DFT results

We ran DFT (r2SCAN) on a Cl interstitial in diamond (C) (in the lowest form on its migration path) (remark: this method missed its lab check) and found that its relaxation volume (charge -1, Fermi level at the valence band top) is 18.9 Å³ and its relaxation volume (charge -1, Fermi level at the conduction band bottom) is 18.0 Å³.
We ran DFT (r2SCAN) on a H interstitial in AlTa2C in P6_3/mmc, No. 194 (another low site, H next to 3 Ta and 3 Al and 1 C, 2.09 Å from the nearest ideal Ta site) (remark: rough, from a coarse k-mesh) and found that its relaxation volume is -0.2 Å³.
When interstitial Ag in β-Si3N4 in P63/m (in its lowest form at each charge) is calculated with DD-r2SCAN (remark: not checked against measurements), the relaxation volume (charge 0) is 5.0 Å³.
We ran hybrid DFT (HSE06) on the Zr vacancy paired with a substitutional F impurity at the O site in ordered Hf0.5Zr0.5O2 in Pc, No. 7 (an ordered alloy, in its lowest form at each charge) (remark: not checked against measurements) and found that its relaxation volume (charge -1, Fermi level at the valence band top) is 4.8 Å³, its relaxation volume (charge -1, Fermi level at the conduction band bottom) is 3.1 Å³, its slope of the formation energy with tensile biaxial strain in the (001) plane (charge -1, Fermi level at the valence band top) is 9 meV/% and its slope of the formation energy with tensile strain under uniaxial stress along [100] (charge -1, Fermi level at the valence band top) is 72 meV/%.
When Nb on Mg's site in MgO in Fm-3m (in its lowest form at each charge) is calculated with hybrid DFT (HSE06) (remark: not checked against measurements), the relaxation volume (charge +1, Fermi level at the valence band top) is 6.6 Å³ and the relaxation volume (charge +1, Fermi level at the conduction band bottom) is 16.9 Å³.
We ran DFT (r2SCAN) on a substitutional Hf impurity at the Sn site in rutile SnO2 in P4_2/mnm, No. 136 (in its lowest form at each charge) (remark: not checked against measurements) and found that its relaxation volume (charge 0) is 1.7 Å³, its slope of the formation energy with tensile biaxial strain in the (001) plane (charge 0) is -25 meV/% and its slope of the formation energy with tensile strain under uniaxial stress along [100] (charge 0) is -5 meV/%.
We ran DFT (r2SCAN) on a substitutional Ti impurity at the Hf site in monoclinic HfO2 in P2_1/c, No. 14 (in its lowest form at each charge) (remark: not checked against measurements) and found that its relaxation volume (charge -1, Fermi level at the valence band top) is -0.8 Å³ and its relaxation volume (charge -1, Fermi level at the conduction band bottom) is -1.7 Å³.
We ran DFT (r2SCAN) on N on O's site in Cu2O in Pn-3m (in its lowest form at each charge) (remark: not checked against measurements) and found that its relaxation volume (charge 0) is -1.4 Å³.
We ran DFT (r2SCAN) on a Nb interstitial in NbAl3 in I4/mmm, No. 139 (having pushed one Al off its site, D022 structure) and found that its relaxation volume (256-site supercell) is 27.7 Å³ and its distance from the defect atom to the nearest Al atom is 2.48 Å.
When F diffusing interstitially in RuSi in Pm-3m, No. 221 (at the highest saddle for diffusion in three dimensions, F next to 1 Si and 2 Ru) is calculated with DFT (r2SCAN) (remark: rough, from a coarse k-mesh), the relaxation volume is 16.4 Å³.
We ran hybrid DFT (HSE06) on a K interstitial in c-In2O3 (in the lowest form on its migration path) (remark: a rival form or path lies close; not checked against measurements) and found that its relaxation volume (charge +1, Fermi level at the valence band top) is 20.2 Å³ and its relaxation volume (charge +1, Fermi level at the conduction band bottom) is 26.2 Å³.
When F on O's site next to a vacancy of Al in α-Al2O3 in R-3c (in its lowest form at each charge) is calculated with DD-r2SCAN (remark: not checked against measurements), the relaxation volume (charge -1, Fermi level at the valence band top) is 3.6 Å³ and the relaxation volume (charge -1, Fermi level at the conduction band bottom) is -4.4 Å³.